HSE06+BSE gives orthorhombic O3SnZr in Amm2 (+1% biaxial strain in the (010) plane, other dimensions held) a real part of the complex refractive index at 589 nm with excitonic effects of 2.594.
DFT-r2SCAN predicts that monoclinic MoSSe3Sn in Pm has a calculated band gap of 0.00 eV.